Calculated properties

r²SCAN predicts that the (10-11) surface of MgZr2 (space group C2/m) (8.2 Å film) has a surface energy σ of 1.47 J m⁻².

vdW-DF3-opt1 predicts that Ni3Al2ZnGa (space group C2/m) has an average DOS within approximately ±0.4 eV of the Fermi level of 0.478 states/eV per atom.

r²SCAN gives the (010) facet of TiMo11 (space group #65) (19.9-Å-thick slab) a work function of 4.60 eV.

HSE gives a neutral Cr vacancy defect in NbWCr2 (space group #123) (relative to the pure elements, supercell of 32 atoms) (remark: doubtful: it includes the strain energy of another functional's geometry) a formation energy of 1.96 eV.

r²SCAN gives the (110) facet of CsAlSe2 (space group #40) (8.3-Å-thick slab) a conduction band minimum below the vacuum level of 2.42 eV.

rev-vdW-DF2 predicts that Nb3VS12 (space group #1) has a density of 3.979 g/cm³, a mean nearest-neighbour distance of 2.238 angstrom, a unit-cell parameter a of 4.943 angstrom, a length of lattice vector b of 6.690 angstrom, a lattice parameter c of 9.081 angstrom and an average distance between Nb and its 8 nearest neighbours of 2.559 angstrom.

GGA-PBEsol predicts that the (010) surface of InGa2Al2P5 (space group Cm) (3.9 Å film) has a conduction band minimum below the vacuum level of 3.81 eV.

r2SCAN+D3(BJ) predicts that the (100) facet of In2GaAs3 (space group #36) (8.2-Å-thick slab) has a surface energy σ of 0.65 J m⁻².

r²SCAN predicts that the (11-20) facet of TiSi2C3 (space group #156) (9.4-Å-thick slab) has a surface energy σ of 2.34 J m⁻².

r²SCAN gives CsRb3OBr2 (space group #71) (remark: doubtful: the cell and its end members may not have kept one structure) an alloy formation enthalpy from the I4/mmm parent compounds Rb4OBr2 and Cs4OBr2 of 22.48 meV atom⁻¹.

HISS predicts that a (111)-oriented slab of Ir3Rh (around 9 angstroms thick, outermost rhodium swapped out for iron) has a spin polarization near EF of -5.50 % and a maximum spin magnetic moment on a single atom of 3.787 μ_B.

r²SCAN gives Cu substituting for Zn (site 1 of 2) in Cd2Zn3O5 (space group Imm2) (1 in 9) a total spin magnetic moment of the cell of 1.003 μ_B and a maximum spin magnetic moment on a single atom of 0.658 μ_B.

mBEEF gives a N dopant on a C site (5-fold site) in CsNaC2 (space group #57) (1 in every 16 substituted) (remark: doubtful: it includes the strain energy of another functional's geometry) an energy of substitution of -0.44 eV.

HISS predicts that the (100) facet of Hf4AlP (space group #97) (16.3-Å-thick slab) has a work function of 3.05 eV.

HISS predicts that Cd6SnSi5P9As3 (space group #1) (middle dopant pair) has a calculated max. energy gap near EF of 2.201 eV and a calculated electronic gap between occupied and empty levels of 2.201 eV.

r²SCAN predicts that Au2Ag3 (space group #166) has an enthalpy of formation of -0.05 eV/atom.